Simulation summary

unimolecular gas-phase decomposition of Se(SiH₃)Cl to SeCl + SiH₃ by B2GP-PLYP-D3(BJ)//ωB97X-D3(BJ) (remark: not checked against measurements) => bond dissociation energy at 0 K 2.98 eV
Pt (Fm-3m, no. 225), freestanding (110) thin film (t = 0.69 nm), 5 atomic layers, 300 K, current along [001] by RPBE on rescaled PBEsol geometries (remark: not checked against measurements) => ballistic conductance normalised to width 16.1 G₀/nm, Sharvin conductance per unit cross section GSh/A 1.77 ×10¹⁵ S/m², ballistic conductance per area normalized to the bulk value 0.861, conductivity relative to bulk at the same constant relaxation time 0.645
4H-SiC (P6₃mc, no. 186), substitutional B impurity at the C site, 4H polytype, charge +1, spin 1, on the quasi-cubic site of C, about Cs symmetry, nucleus: C with 4 Si at 1.88 to 1.90 Å, 3.09 Å from the atom with the most spin, mean of 4 alike by r2SCAN on HSE06 geometries (remark: the ground state is unsure) => Voronoi spin population of the atom 0.072 electrons
aqueous hydrolysis of the Si-O bond of Si(NH₂)₃-OSiH₃ (SiON cluster model) assisted by H₃PO₄, 3 further explicit waters, etchant at 1 mol/L, associative path by PBE0-D3(BJ)/SMD//B3LYP-D4 (remark: this method missed its lab check; probably overstates the barrier, as another protonated group would leave first) => free energy of activation ΔG_act (25 °C, max. rise from reactants or any prior minimum, even off-path) 97.7 kJ/mol, log10 k (Eyring, per bond, k in s⁻¹, 25 °C, 1 M etchant) -4.3
theta-Al₂O₃, Al vacancy, charge -2, spin 1/2, on the Al site with 4 O at a mean 1.77 Å, about Cs symmetry, nucleus: Al with 6 O at 1.85 to 2.02 Å, 1.9 Å from the atom with the most spin, mean of 2 alike by hybrid DFT (HSE06) (remark: the isotropic part lacks core polarization) => a_iso(²⁷Al) -24.3 MHz, ²⁷Al anisotropic hyperfine constant b (A∥ = a + 2b) 1.19 MHz
β-phase Si₃N₄ (0001) surface functionalized with NH₂ at 6.0 groups/nm² and NH at 6.0 groups/nm², etch step (*N)2(*NH)SiF + NH3(g) → (*N)2SiF(NH2)···*NH2 (NH3 adding across the Si-N back bond (to *NH)), 1.50 nm² cell by RPBE//r2SCAN+rVV10 (remark: r2SCAN+rVV10 missed its lab check on barriers; a higher saddle may lie on the way) => ΔE‡ relative to the adsorbed reactants 2.71 eV, relative TS energy (separated reactants = 0) 2.63 eV, reverse activation barrier 0.62 eV
SiH₄* + F* → SiH₃* + HF* on the Si-terminated (10-11) surface of hexagonal MoSi₂ by RPBE//rev-vdW-DF2 (remark: not checked against measurements) => energy change of the surface reaction, each species adsorbed on its own 0.53 eV
gas-phase reaction TaEt3 → TaEt2 + Et by CCSD(T)//PBE0-D3(BJ) (remark: a ground state's spin is unsure) => bond dissociation enthalpy at 298 K 273.6 kJ/mol
Si-Si bond cleavage in SiH₂(OH)-SiH₂F (a cluster model of silicon) by OH⁻ in aqueous solution, 3 further explicit waters, etchant at 1 mol/L, associative path by r2SCAN-D4/SMD//B3LYP-D4 (remark: this method missed its lab check) => ΔGRC relative to isolated reactants (T = 25 °C) -18.1 kJ/mol, relative Gibbs energy of TS1 (Si-O bond forming and H transfer, 25 °C, separated reactants taken as zero) 27.5 kJ/mol, G_rel of the 1st intermediate (adduct, T = 25 °C, referenced to separated reactants) -12.2 kJ/mol, relative Gibbs energy of TS2 (Si-Si cleavage, 25 °C, separated reactants = 0) 19.3 kJ/mol, Gibbs energy of the 2nd intermediate with respect to the infinitely separated reactants at 25 °C (bond ruptured, new group attached to the centre) -14.4 kJ/mol, free energy of the third activated complex (H transfer) relative to the sum of the individual reactant free energies at 25 °C -20.2 kJ/mol
cluster of 6 Fe atoms on a WSe₂ monolayer, lowest form found, unreacted with the surface by DFT-PBEsol (remark: the same calculation in r2SCAN+rVV10 missed its lab check; a much lower form may have been missed; rests on an intact structure that is metastable against reacting with the surface) => energy to split into supported clusters of 4 and 2 atoms 3.48 eV
aqueous-phase reaction of HF with Ge(GeH₃)₃–OH (germanium cluster model) that breaks the Ge–O bond, 3 further explicit waters, etchant at 1 mol/L, direct path with no adduct by ωB97M-V/SMD//B3LYP-D4 (remark: this method missed its lab check) => in vacuo electronic energy contribution to the free energy of activation at 25 °C 43.0 kJ/mol, solvation part of ΔG_act (continuum model, T = 25 °C) -27.2 kJ/mol, zero-point component ΔE_ZPE of the Gibbs activation energy at 25 °C 1.6 kJ/mol, thermal enthalpy component of the free energy barrier at 25 °C -2.9 kJ/mol, activation entropy term −TΔS‡ at 25 °C 59.9 kJ/mol
HfZrO₄ (Pc, no. 7), interstitial O, polar orthorhombic phase, Hf and Zr in alternate (001) planes, charge -1, spin 1/2, about C1 symmetry, nucleus: O with 2 Hf at 2.02 to 2.10 Å and 1 Zr at 2.24 Å, 3.92 Å from the atom with the most spin by DD-PBE0 on HSE06 geometries (remark: this charge is never the stable one) => isotropic ¹⁷O HFCC -2.07 MHz, oxygen-17 anisotropic hyperfine constant b, defined by A∥ = a + 2b -3.30 MHz, ¹⁷O quadrupolar coupling constant CQ 1.98 MHz, Voronoi spin population of the atom 0.017 electrons
the gas-phase reaction Zr(OMe)3(OSiMe3) → Zr(OMe)3 + OSiMe3 by ωB97M(2)//PBE0-D3(BJ) (remark: not checked against measurements) => bond dissociation enthalpy at 298 K 549.9 kJ/mol
CHCCO adsorbate on Cu(111) by rev-vdW-DF2 => shortest adsorbate-to-substrate C–Cu bond distance 1.99 Å, C–H bond length in the adsorbate 1.10 Å, maximum C-C bond length within the adsorbate 1.43 Å, C–O bond length in the adsorbate 1.17 Å
amorphous indium gallium oxide with an atomic In:Ga ratio of 1:1, O atom (of a hydroxyl; neighbours Ga at 1.87 Å (which has 4 O), Ga at 2.22 Å (4 O), In at 2.36 Å (6 O); H at 0.987 Å; 0.99 Å from the defect) at interstitial H (charge -1; as a hydroxyl; nearest metals Ga at 2.4 Å, Ga at 2.5 Å, In at 2.7 Å, In at 2.7 Å and Ga at 2.7 Å) by LAK on r2SCAN geometries (remark: such values missed their lab check; a learned potential made the glass; metals trap two of the electrons, and in HSE06 such forms are almost never as stable as charge +1; includes a lasting rearrangement of the glass) => ¹⁷O NMR quadrupolar coupling parameter C_Q -5.23 MHz, EFG tensor asymmetry 0.31
amorphous In2O3, O atom (bonded to 4 In; 2.97 Å from the defect) at an O vacancy holding one H (charge +1; as H on metal; the missing O was bonded to 3 In; nearest metals In at 2.1 Å, In at 2.3 Å, In at 3.1 Å, In at 3.7 Å and In at 3.9 Å) by DFT (r2SCAN) (remark: not checked against measurements; a learned potential made the glass; includes a lasting rearrangement of the glass; without the cell's charged background, about 0.2 eV higher per unit of positive charge; with the core hole its sign may differ) => O 1s binding energy shift in the initial-state approximation, relative to the O mean in the pristine film 0.20 eV, change in the atom's initial-state O 1s binding energy on introducing the defect 0.12 eV
dissociative electron attachment to gas-phase SnHCl₃ yielding Cl⁻ and SnHCl₂ by PBE0-D3(BJ)//ωB97X-D3(BJ) (remark: not checked against measurements) => thermodynamic threshold energy at 0 K 0.16 eV
gaseous ZrCl4(NHMe2)⁺, doublet, in loosely held pieces, cation of: tetrachloro(dimethylamine)zirconium by ωB97X-D3(BJ) => ZPVE 2.632 eV
[Cr(C₄H₄O₆)(H₂O)₄]⁺ cation in water, octahedral, quartet, ligand bound by 1 alcohol O and 1 carboxyl O, protonated at alcohol O and carboxyl O; ligand, in any protonation state: L-tartrate by B3LYP-D4/C-PCM with no outer waters => highest ν_harm 3805 cm-1
Cl-doped amorphous In-Ga-O (one Cl_O, In:Ga = 1:2), at an O site originally bonded to Ga at 1.79 Å, Ga at 1.83 Å by HISS (remark: a learned potential made the glass; not checked against measurements; one site in one model) => reaction energy Er for occupying the vacant O site from ½Cl₂ (charge state going from 0 to +1, electron chemical potential at the CBM, negative if downhill) -0.09 eV, reaction energy Er for occupying the vacant O site from ½Cl₂ (charge state going from +2 to +1, electron chemical potential at the CBM, negative if downhill) -3.37 eV
the gas-phase protolysis BCl3 + HCOOH → BCl2OCHO + HCl by transition-state theory with Eckart tunneling on ωB97M-V//ωB97X-D3(BJ) (remark: this method missed its lab check on rates; overstated, as the saddle lies below the reactants) => log₁₀ reaction probability per collision (100 °C, high-pressure limit) -4.4, log₁₀ reaction probability per collision (200 °C, high-pressure limit) -4.5, log₁₀ reaction probability per collision (300 °C, high-pressure limit) -4.6, log₁₀ reaction probability per collision (400 °C, high-pressure limit) -4.6
Y on Hf's site in a stack of monoclinic HfO₂(001) between Ti₃AlC(001) electrodes, 2.9 Å from the electrode's outer plane at interface 1, at a site bonded to 6 O, 7.5×10¹³ per cm² by DFT (r2SCAN) (remark: one site in one model) => number of electrons the electrode gains from the defect, from Bader analysis -0.13, distance from the Y atom to its nearest bonded neighbour, O 2.16 Å, charge state of the Y atom by Bader charge partitioning 2.18 e
the reaction Ir(MeCp)(cod)* → Ir(cyclo[CCH2CH2CHCHCH2CH2CH])(MeCp)* + H* on Ir(111), cod: 1,5-cyclooctadiene by rev-vdW-DF2 (remark: this method missed its lab check; no saddle was found on the path) => barrier along the proposed path, relative to the adsorbed reactant 0.31 eV, barrier along the proposed path, relative to the gas-phase reactant -0.98 eV
dissociative electron attachment to gas-phase GeCl₂Br₂ yielding Cl⁻ and GeClBr₂ by B2GP-PLYP-D3(BJ)//ωB97X-D3(BJ) (remark: not checked against measurements) => thermodynamic threshold energy at 0 K 0.16 eV
second intermediate in the aqueous cleavage of the Si-N bond of Si(NH2)3-NHSiH3 (a cluster model of silicon nitride) by H2O2 (keeping its O-O bond), 3 further explicit waters, etchant at 1 mol/L, associative path; at this point: adduct by B3LYP-D4/C-PCM => silicon–nitrogen separation along the bond to the leaving group 2.023 Å, interatomic distance between Si and O in the new bond 1.698 Å, angle subtended at the central atom by the added group and the leaving group 91 deg
CoAl (Pm-3m), free-standing 1.2 nm thick (110) film, 6 atomic layers, with 8.9 Cl atoms/nm² adsorbed in an ordered layer on the top face, 300 K, current along [001] by DFT-PBEsol (remark: not checked against measurements; the adsorbed atoms are so close that they probably repel and overlap) => ballistic conductance normalised to width 8.87 G₀/nm, Sharvin conductance per unit cross section GSh/A 0.574 ×10¹⁵ S/m², ballistic conductance per area normalized to the bulk value 1.18, conductivity relative to bulk at the same constant relaxation time 0.849, ballistic conductance normalised by that of the bare film for the same transport direction 0.856
an O vacancy near the interface of amorphous HfO2 on monolayer WSe2, 1.5 Å into the amorphous HfO2 from interface 2, at a site bonded to 3 Hf by HSE06+D3(BJ) (remark: one site in one model) => M_tot (spin) for charge state +1 1 μB, closest Hf–Hf distance across the vacancy at charge +1 3.32 Å, maximum on-site spin moment from Hirshfeld partitioning, on Hf, charge state +1 0.31 μB
single gas-phase pair of neutral Sb and Xe atoms, lowest electronic state found, positive if the Xe end is positive by scalar-relativistic r2SCAN => dipole at 2.4 Å internuclear separation 3.46 D, dipole at 2.6 Å internuclear separation 3.15 D, dipole at 2.8 Å internuclear separation 1.90 D, dipole at 3 Å internuclear separation 1.48 D, dipole at 3.25 Å internuclear separation 1.02 D, dipole at 3.5 Å internuclear separation 0.66 D
diamond cubic Si (Fd-3m, no. 227), C interstitial complexed with a Ge substitutional, charge -1, spin 1/2, about Cs symmetry, nucleus: Si with 4 Si at 2.32 to 2.36 Å, 3.69 Å from the atom with the most spin, mean of 2 alike by hybrid DFT (HSE06) (remark: the isotropic part lacks core polarization) => isotropic ²⁹Si hyperfine parameter A_iso -22.3 MHz, ²⁹Si dipolar hyperfine coupling T (A∥ = a_iso + 2T) -2.61 MHz
reduced-density amorphous InGaZnO₄ (ρ = 5.53 g cm⁻³), O atom (bonded to 1 In and 3 Zn; 3.52 Å from the defect) at an O vacancy holding one H (charge +1; as H on metal; the missing O was bonded to 1 Ga and 2 Zn; nearest metals Zn at 2.1 Å, Ga at 2.2 Å, Zn at 2.5 Å, Zn at 3.3 Å and Ga at 3.8 Å) by DFT (r2SCAN) (remark: not checked against measurements; a learned potential made the glass; includes a lasting rearrangement of the glass; without the cell's charged background, about 0.2 eV higher per unit of positive charge; with the core hole its sign may differ) => O 1s binding energy shift in the initial-state approximation, relative to the O mean in the pristine film 0.20 eV, change in the atom's initial-state O 1s binding energy on introducing the defect 0.08 eV
germanium dangling bond with two Ge neighbors and one O neighbor, near the interface between Ge(001) and SiO₂, 0.6 Å into the Ge from interface 1, total charge 0, reaction: Ge• + H2 → Ge-H + H by r2SCAN + transition-state theory with a kT/h prefactor (remark: one path at one site in one model; the released atom ends up bonded, not free; not checked against measurements) => log10(k_forward [s⁻¹]), ZPE included, at 125 °C 3.8, log10(k_forward [s⁻¹]), ZPE included, at 400 °C 7.7
Cl-covered Si(001)-2×1, neutral Ga atom on Si's site, 2.36 nm² cell by r2SCAN+rVV10 => average distance from the gallium atom in the uppermost atomic layer to the host atoms bonded to it 2.47 Å, mean Ga–host bond length d_avg at a site in the second atomic layer 2.41 Å, mean length of the Ga atom's bonds to the host (in the third atomic layer (between the dimer rows)) 2.41 Å, mean length of the Ga atom's bonds to the host (in the third atomic layer (under a dimer row)) 2.39 Å, mean length of the Ga atom's bonds to the host (in the fourth atomic layer (between the dimer rows)) 2.40 Å, mean length of the Ga atom's bonds to the host (in the fourth atomic layer (under a dimer row)) 2.37 Å